First-principles data

Compound  Case  Functional  Remark  Result
[Ga(OH)$_{3}$-OSi(OH)$_{3}$]⁻ + OH⁻ reaction (Ga–O bond cleavage, aqueous, cluster model of Ga silicate)  3 more waters included explicitly, 1 mol dm⁻³ etchant, proceeds by hydrolysis  PBE0-D3(BJ)/SMD//B3LYP-D4  this method missed its lab check; continuum solvation is poor at so high a charge; includes the metal's uptake of water; the metal may hold too few waters; forms with a further bridge, which can be much lower, were left out  G$_{rel}$ of the reactant complex (RC) at 25 °C, with the infinitely separated reactants set to zero -5.0 kJ/mol; Gibbs energy of the activated complex for gallium–oxygen bond rupture minus that of the isolated reactants at 25 °C 36.0 kJ/mol; product-complex free energy at 25 °C, referenced to the free reactants 10.8 kJ/mol
hafnon (hafnium orthosilicate)  H interstitial adjacent to a P substitutional on Si, lowest-energy configuration for each charge state  DFT (r2SCAN)  not checked against measurements  relaxation volume (charge state -2, electron reservoir at the VBM) 7.3 Å³; ΔV$_{rel}$ (q = -2, E$_{F}$ = E$_{C}$) -0.7 Å³; dE_f/dε_∥ ((001) biaxial strain, tension positive, charge state -2, E$_{F}$ = E$_{VBM}$) 1 meV/%; strain sensitivity of the defect formation energy under [100] uniaxial tensile stress, signed minimum over orientations (q = -2, Fermi level at VBM) -11 meV/%; upper limit over orientations of the formation energy vs. tensile strain slope, uniaxial stress along [100], charge -2, Fermi energy at the valence band edge 12 meV/%
Pca2₁ Hf$_{0.5}$Zr$_{0.5}$O$_{2}$ with 6.25% Ce on the cation sites  (001)-oriented film at +2% epitaxial strain, biaxial, one Hf$_{15}$Zr$_{15}$Ce$_{2}$O$_{64}$ special quasirandom structure, uniform switching through the Pbcm phase, oxygen ions passing through the cation planes  DFT (PBEsol)  the same calculation in r2SCAN+rVV10 missed its lab check; real films switch at far lower fields  intrinsic coercive field from max. dE/dP along the path, forward switching 15.0 MV/cm; E$_{c}$,int from the path's maximum slope, backward direction 15.0 MV/cm
Si(100)-(2×1) fully covered by NH$_{2}$–Si–Si–H dimers, all oriented the same way within the row  etch step (*Si)2(*SiH)Si(NH2) + HF(g) → (*Si)(*SiH)SiF(NH2) + *SiH (HF breaking the Si-Si back bond), A$_{cell}$ = 1.18 nm²  transition-state theory on HSE06-D3(BJ)//r2SCAN+rVV10 with a ωB97M-V cluster correction  r2SCAN+rVV10 missed its lab check on barriers  log10 of the forward rate per vacant site (s⁻¹) from the gas at a reactant partial pressure of 1 Torr and 250 °C -7.9; log10 of the forward rate per vacant site (s⁻¹) from the gas at a reactant partial pressure of 1 Torr and 600 °C -3.4; log₁₀ of the surface reaction rate constant k (s⁻¹) from the adsorbed state at 25 °C -16.9; log₁₀ of the surface reaction rate constant k (s⁻¹) from the adsorbed state at 250 °C -3.9; log₁₀ of the surface reaction rate constant k (s⁻¹) from the adsorbed state at 600 °C 3.1
C dangling bond (backed by three Si, a C adatom over a second-layer C) near the interface of nitrided SiO2 on the polar faces of 4H-SiC  0.5 Å into the amorphous SiO2 from interface 1, the Si face, (0001), of 4H-SiC against nitrided SiO2, total charge +1, reaction: C-H + H in a bond of the channel → bare C + H2  hybrid DFT (HSE06)  one path at one site in one model; the bonds that change differ from those named; an end point may not be fully relaxed; more than one step, with one saddle converged; this method missed its lab check  forward activation energy 1.29 eV
the reaction SiH3Br* → SiH3* + Br* on W(110)  -  harmonic transition-state theory on rev-vdW-DF2  this method missed its lab check on barriers; it probably has a faster way to split; the saddle is mainly another motion than the bond's breaking; further bonds break past the saddle  log10 k$_{fwd}$ (s⁻¹) at 200 °C 12.8; log10 k$_{fwd}$ (s⁻¹) at 300 °C 12.9; log10 k$_{fwd}$ (s⁻¹) at 400 °C 13.0; log10 of the backward rate constant in site⁻¹ s⁻¹ at 300 °C and unit coverages 4.3; log10 of the reactive sticking probability at 300 °C 0.0
1T-HfS$_{2}$ monolayer, free-standing, with adjacent upper-face and lower-face S vacancies at minimum separation and one V atom  -  RPBE on r2SCAN+rVV10 geometries  the same calculation in r2SCAN+rVV10 missed its lab check  adsorption energy at the most stable site, relative to the isolated atom (positive = bound) 3.45 eV; saddle-point energy for passing through, measured from the free-atom limit -1.71 eV; energy relative to an adatom on the pristine sheet at its deepest site -0.22 eV; energy at the through-sheet saddle point with respect to an adatom on the defect-free sheet 1.52 eV
gaseous Si(O)HMe  name: hydrido(methyl)oxosilicon  binary-encounter-Bethe (BEB) theory on Hartree-Fock orbitals with an ωB97M-V threshold  not checked against measurements  total ionisation cross section σ$_{ion}$ for 100 eV electrons 7.40 Å²; total ionisation cross section σ$_{ion}$ for 200 eV electrons 5.94 Å²; total ionisation cross section σ$_{ion}$ for 500 eV electrons 3.51 Å²; total ionisation cross section σ$_{ion}$ for 1000 eV electrons 2.13 Å²
He–Fe pair (neutral atoms, isolated)  ΔE = E$_{pair}$ − ΣE_atom, lowest electronic state identified  scalar-relativistic LDA  not checked against measurements  interaction energy ΔE$_{int}$ at 0.6 Å 67.15 eV; interaction energy ΔE$_{int}$ at 0.7 Å 39.49 eV; interaction energy ΔE$_{int}$ at 0.8 Å 23.35 eV; interaction energy ΔE$_{int}$ at 0.9 Å 13.67 eV; interaction energy ΔE$_{int}$ at 1 Å 7.898 eV; interaction energy ΔE$_{int}$ at 1.1 Å 4.553 eV
amorphous In-Ga-Zn-O (In:Ga:Zn = 2:2:1)  O atom (bonded to 1 In, 1 Ga and 1 Zn; 3.50 Å from the defect) at interstitial H (charge +1; as a hydroxyl; nearest metals In at 2.3 Å, In at 2.6 Å, In at 2.7 Å, In at 2.7 Å and Ga at 3.0 Å)  DFT (r2SCAN)  such values missed their lab check; a learned potential made the glass; includes a lasting rearrangement of the glass  oxygen-17 quadrupolar coupling C_Q 5.91 MHz; EFG asymmetry parameter η 0.43
amorphous Ga2O3  Ga atom (bonded to 5 O; 3.94 Å from the defect) at interstitial H (charge -1; as a hydroxyl; nearest metals Ga at 2.5 Å, Ga at 2.6 Å, Ga at 2.6 Å, Ga at 2.7 Å and Ga at 3.0 Å)  LAK on r2SCAN geometries  such values missed their lab check; a learned potential made the glass; metals trap two of the electrons, and in HSE06 such forms are almost never as stable as charge +1  gallium-71 quadrupolar coupling C_Q 15.3 MHz
one gallium atom on a free-standing, defect-free hexagonal BN monolayer  -  RPBE on r2SCAN+rVV10 geometries  not checked against measurements  cross-layer diffusion barrier starting at the landing site 6.78 eV
(CH3)2AlCl adsorbed on unterminated TiN(100)  undissociated, 0.86 molecules/nm²  rev-vdW-DF2  the same calculation in r2SCAN+rVV10 missed its lab check  adsorption energy with respect to 1/2 (AlMe2Cl)2(g) -1.40 eV
HCl-covered InP(110) (4.1 HCl/nm², initially bare)  removal of one surface atom as InCl3(g), 1.47 nm² slab cell  RPBE//r2SCAN+rVV10  not checked against measurements; an upper bound  ΔE$_{removal}$ at the most favorable site found, with any ligands drawn from the surface 2.53 eV
gas-phase electron-impact dissociative ionization AlI + e⁻ → I⁺ + Al + 2e⁻  -  ωB97M-V//ωB97X-D3(BJ)  not checked against measurements  thermodynamic threshold energy at 0 K 14.02 eV
hydroxylated (101) surface of α-cristobalite SiO$_{2}$, 4.9 OH nm⁻², all single silanols  reaction O-GaEt2* + NH3 → O-GaEt(NH2)* + C2H6 (co-reactant's ligand exchange; following O-H* + GaEt3 → O-GaEt2* + C2H6; the grafted Ga is bonded to one O and one OH of the surface), in-plane supercell area 1.63 nm²  ωB97M-V//r2SCAN+rVV10 with a CCSD(T) cluster correction  r2SCAN+rVV10 missed its lab check on barriers  activation energy with respect to the adsorbed reactant 1.40 eV; E$_{TS}$ relative to separated reactants 0.41 eV; reverse barrier from the adsorbed products 1.05 eV
gas-phase reaction Ga(NEt2) → GaH + EtN=CHMe  -  r2SCAN-D4//PBE0-D3(BJ)  not checked against measurements  ΔH_298K for the reaction 164.8 kJ/mol
Si$_{0.5}$Ge$_{0.5}$(100) surface with OH on the Si atom and H on the Ge atom of every dimer, on alternating sides of the dimer row  etch step (*Ge)(*GeH)(*Si)Si(OH) + H2O(g) + H2O(g) → (*Ge)(*GeH)Si(OH)2 + *SiH + H2O(g) (H2O breaking the Si-Si back bond, with a second H2O as the proton's relay), scission of the 2.36 Å bond at the Si center initially coordinated by one O (1.66 Å), one Si (2.36 Å) and two Ge (2.40, 2.47 Å), 1.22 nm² cell  transition-state theory on r2SCAN+rVV10  this method missed its lab check on barriers; one random arrangement of the alloy  log₁₀ of the surface reaction rate constant k (s⁻¹) from the adsorbed state at 25 °C -15.8; log₁₀ of the surface reaction rate constant k (s⁻¹) from the adsorbed state at 250 °C -4.4; log₁₀ of the surface reaction rate constant k (s⁻¹) from the adsorbed state at 600 °C 1.7
an isolated pair of neutral Ga and Ta atoms  lowest electronic state found, relative to the separate atoms  scalar-relativistic PBE0  not checked against measurements; lacks spin-orbit coupling, which matters here  interaction energy ΔE$_{int}$ at 1 Å 168.0 eV; interaction energy ΔE$_{int}$ at 1.1 Å 106.1 eV; interaction energy ΔE$_{int}$ at 1.2 Å 67.81 eV; interaction energy ΔE$_{int}$ at 1.3 Å 43.84 eV; interaction energy ΔE$_{int}$ at 1.4 Å 28.27 eV; interaction energy ΔE$_{int}$ at 1.5 Å 18.19 eV
the reaction WOI3* → WI3* + O* on Si-terminated tetragonal WSi2(112)  -  optB88-vdW//rev-vdW-DF2  the same calculation in rev-vdW-DF2 missed its lab check; the surface itself rearranges; the saddle has no imaginary mode on a rigid slab  forward activation barrier from the adsorbed reactant 0.23 eV
Ir(CH$_{2}$CHCH$_{2}$)$_{3}$* → Ir(CH$_{2}$CHCH$_{2}$)$_{2}$* + CH$_{2}$CHCH$_{2}$* on Al/Ir-terminated IrAl(110)  -  RPBE//rev-vdW-DF2  only an estimate, as no saddle converged; the reactant is unbound in this method, so this means little  forward activation barrier from the adsorbed reactant 0.86 eV
aqueous-phase scission of the hafnium–oxygen bond in Hf(OH)$_{3}$-OHf(OH)$_{3}$ (a molecular model for HfO$_{2}$) by the F⁻ ion  no further explicit waters, etchant at 1 mol/L, a path on which the metal first binds the new group  PBE0-D3(BJ)/SMD//B3LYP-D4  this method missed its lab check; includes the metal's uptake of water; the metal may hold too few waters; with so few waters the separated reactants lie too high, so the etchant seems too reactive; forms with a further bridge, which can be much lower, were left out  G$_{rel}$ of the reactant complex (RC) at 25 °C, with the infinitely separated reactants set to zero -47.3 kJ/mol; Gibbs free energy of the first transition state (Hf-F bond formation) relative to the separated reactants at 25 °C -31.3 kJ/mol; Gibbs free energy at 25 °C of intermediate Int1 (after the metal binds a new ligand other than water, before bond cleavage) referenced to the infinitely separated reactants -101.2 kJ/mol; free energy of the hydrogen-transfer transition state TS2 with respect to the isolated reactants at 25 °C -0.5 kJ/mol; ΔG(separated reactants → Int2) at 25 °C, with the bond still intact and a new ligand other than water on the metal -50.7 kJ/mol; Gibbs free energy of TS3 (Hf-O bond cleavage) relative to the separated reactants at 25 °C -3.4 kJ/mol
H$_{2}$O on F/Mo(110) at an F precoverage of 10.7 atoms/nm²  slab cell with a surface area of 1.12 nm²  optB88-vdW//rev-vdW-DF2  the same calculation in rev-vdW-DF2 missed its lab check on clean surfaces; the layer has a lower arrangement that the search missed  chemisorption or physisorption energy (negative if bound) -1.00 eV; shift in adsorption energy vs. the clean surface (positive if weaker) -0.31 eV
gas-phase reaction AlH(CH3)Br → Al(CH3)Br + H  -  PBE0-D3(BJ)  not checked against measurements  ΔH_298K of reaction 328.4 kJ/mol; reaction entropy change, ΔS$_{r}$, at 298 K and 1 bar 110 J/(mol K)